First-principles data

At the r2SCAN+U and HSE06 level, CaMn4O6 [P21] shows an elastic constant C11 of 236 GPa, an elastic constant C12 of 85.6 GPa, an elastic constant C13 of 82.9 GPa, an elastic constant C22 of 225 GPa, an elastic constant C23 of 103 GPa and an elastic constant C33 of 253 GPa.
At the DFT (r2SCAN) level, Cu2ZnSiSe3S [Cm] shows an elastic constant C46 of -0.6 GPa.
At the r2SCAN+rVV10 and r2SCAN level, MgCd2Te3 [Cc] shows an elastic constant C11 of 62.6 GPa, an elastic constant C12 of 32.3 GPa, an elastic constant C13 of 28.7 GPa, an elastic constant C22 of 62.7 GPa, an elastic constant C23 of 28.7 GPa and an elastic constant C33 of 66.7 GPa.
At the r2SCAN+rVV10 and r2SCAN level, Ba(OH)2·H2O [Pmc21] shows an elastic constant C11 of 111 GPa, an elastic constant C12 of 36.6 GPa, an elastic constant C13 of 40.3 GPa, an elastic constant C22 of 57.3 GPa, an elastic constant C23 of 29.9 GPa and an elastic constant C33 of 44.8 GPa.
According to r2SCAN+rVV10 and r2SCAN, BaSrCa2Sb2O [I4mm] has an elastic constant C11 of 93.6 GPa, an elastic constant C12 of 33.6 GPa, an elastic constant C13 of 23.7 GPa, an elastic constant C33 of 73.4 GPa, an elastic constant C44 of 24.7 GPa and an elastic constant C66 of 53.6 GPa.
According to DFT (r2SCAN), Na4SnO3 [Cc] has an elastic constant C46 of -0.3 GPa.
At the r2SCAN+U and HSE06 level, Na2CoGeO4 [Pc] shows an elastic constant C46 of 1.4 GPa.
At the r2SCAN and HSE06 level, Ca2Ru2O7 [Ima2] shows an elastic constant C44 of 78.1 GPa, an elastic constant C55 of 102 GPa and an elastic constant C66 of 95.1 GPa.
According to r2SCAN+U and HSE06, CuMgMn3O8 [Cm] has an elastic constant C46 of 28.5 GPa.
According to r2SCAN+U and HSE06, La3CoO6 [Cmc21] has an elastic constant C11 of 179 GPa, an elastic constant C12 of 69.3 GPa, an elastic constant C13 of 87.9 GPa, an elastic constant C22 of 178 GPa, an elastic constant C23 of 83.1 GPa and an elastic constant C33 of 227 GPa.
At the DFT (r2SCAN) level, Zn2(BO3)(OH) [P21] shows an elastic constant C11 of 54.8 GPa, an elastic constant C12 of 31.4 GPa, an elastic constant C13 of 19.4 GPa, an elastic constant C22 of 137 GPa, an elastic constant C23 of 10.2 GPa and an elastic constant C33 of 43.8 GPa.
According to r2SCAN+U and HSE06, Ni2Mo3O8 [P63mc] has an elastic constant C11 of 365 GPa, an elastic constant C12 of 143 GPa, an elastic constant C13 of 120 GPa, an elastic constant C33 of 262 GPa and an elastic constant C44 of 29.1 GPa.